Calculated properties

When a (001)-oriented surface of LuMnSi (Pnma) is calculated with DFT (r2SCAN), the specific surface energy is 1.77 J m⁻².